- Sc3GeSe2 [No. 71]: r²SCAN RMS atomic displacement (Se, a axis, 298 K) 0.079 Å, Se rms displacement from equilibrium along b, ⟨u_b²⟩^(1/2), at 298 K 0.075 Å, Se c-axis RMS displacement at 298 K 0.078 Å
- K2Na(CO3)(HCO3)·2H2O [Pnma]: r2SCAN+rVV10 RMS atomic displacement (K, a axis, 298 K) 0.153 Å, K rms displacement from equilibrium along b, ⟨u_b²⟩^(1/2), at 298 K 0.138 Å, K c-axis RMS displacement at 298 K 0.143 Å, RMS atomic displacement (Na, a axis, 298 K) 0.143 Å, Na rms displacement from equilibrium along b, ⟨u_b²⟩^(1/2), at 298 K 0.130 Å, Na c-axis RMS displacement at 298 K 0.172 Å
- ZnScAlO4 (zinc scandium aluminum oxide) [No. 74]: r²SCAN RMS atomic displacement (Zn, a axis, 298 K) 0.067 Å, Zn rms displacement from equilibrium along b, ⟨u_b²⟩^(1/2), at 298 K 0.079 Å, Zn c-axis RMS displacement at 298 K 0.070 Å, RMS atomic displacement (Sc, a axis, 298 K) 0.069 Å, Sc rms displacement from equilibrium along b, ⟨u_b²⟩^(1/2), at 298 K 0.058 Å, Sc c-axis RMS displacement at 298 K 0.067 Å
- Cs2Y2PaSe6 (cesium yttrium protactinium selenide) [No. 12]: r2SCAN+rVV10 RMS atomic displacement (Pa, a axis, 298 K) 0.089 Å, Pa rms displacement from equilibrium along b, ⟨u_b²⟩^(1/2), at 298 K 0.086 Å, Pa c-axis RMS displacement at 298 K 0.110 Å, RMS atomic displacement (Se, a axis, 298 K) 0.105 Å, Se rms displacement from equilibrium along b, ⟨u_b²⟩^(1/2), at 298 K 0.105 Å, Se c-axis RMS displacement at 298 K 0.110 Å
- Sn2SiS4 [P21/c]: r2SCAN+rVV10 RMS atomic displacement (S, a axis, 298 K) 0.134 Å, S rms displacement from equilibrium along b, ⟨u_b²⟩^(1/2), at 298 K 0.136 Å, S c-axis RMS displacement at 298 K 0.121 Å
- phase A (Mg7Si2O8(OH)6): r²SCAN O c-axis RMS displacement at 298 K 0.074 Å, u_rms,⊥c(O, 298 K) 0.078 Å
- BaB4S7 [Pmn21]: r²SCAN RMS atomic displacement (Ba, a axis, 298 K) 0.101 Å, Ba rms displacement from equilibrium along b, ⟨u_b²⟩^(1/2), at 298 K 0.097 Å, Ba c-axis RMS displacement at 298 K 0.098 Å, RMS atomic displacement (B, a axis, 298 K) 0.078 Å, B rms displacement from equilibrium along b, ⟨u_b²⟩^(1/2), at 298 K 0.077 Å, B c-axis RMS displacement at 298 K 0.078 Å
- K2Zr(IO3)6 [R-3]: r²SCAN O c-axis RMS displacement at 298 K 0.130 Å, u_rms,⊥c(O, 298 K) 0.134 Å
- M-type TbTaO4: r²SCAN RMS atomic displacement (Tb, a axis, 298 K) 0.062 Å, Tb rms displacement from equilibrium along b, ⟨u_b²⟩^(1/2), at 298 K 0.062 Å, Tb c-axis RMS displacement at 298 K 0.064 Å, RMS atomic displacement (Ta, a axis, 298 K) 0.057 Å, Ta rms displacement from equilibrium along b, ⟨u_b²⟩^(1/2), at 298 K 0.062 Å, Ta c-axis RMS displacement at 298 K 0.053 Å
- Cs3LaY2S6 (cesium lanthanum yttrium sulfide) [No. 12]: r2SCAN+rVV10 RMS atomic displacement (Cs, a axis, 298 K) 0.137 Å, Cs rms displacement from equilibrium along b, ⟨u_b²⟩^(1/2), at 298 K 0.137 Å, Cs c-axis RMS displacement at 298 K 0.117 Å, RMS atomic displacement (La, a axis, 298 K) 0.086 Å, La rms displacement from equilibrium along b, ⟨u_b²⟩^(1/2), at 298 K 0.086 Å, La c-axis RMS displacement at 298 K 0.099 Å
- K2B2S7 [No. 15]: r²SCAN RMS atomic displacement (S, a axis, 298 K) 0.143 Å, S rms displacement from equilibrium along b, ⟨u_b²⟩^(1/2), at 298 K 0.145 Å, S c-axis RMS displacement at 298 K 0.146 Å
- Ba2SrFe2O6 (barium strontium iron oxide) [No. 139]: r2SCAN+U Ba c-axis RMS displacement at 298 K 0.077 Å, u_rms,⊥c(Ba, 298 K) 0.076 Å, Sr c-axis RMS displacement at 298 K 0.074 Å, u_rms,⊥c(Sr, 298 K) 0.074 Å, Fe c-axis RMS displacement at 298 K 0.070 Å, u_rms,⊥c(Fe, 298 K) 0.067 Å